{"formula": "triclinic Mg₂Cr₂O₇", "sg": "P1̄, no. 2", "xc": "r2SCAN+U", "electron density of states mass [m_e]": 2.5, "effective density of conduction states at 300 K [per cm³]": 9.8e+19, "distance to the next conduction band of its spin [eV]": 0.11, "distance to the conduction bottom of the other spin [eV]": 0.16, "hole mass [m_e]": 11, "hole density of states mass [m_e]": 7.8}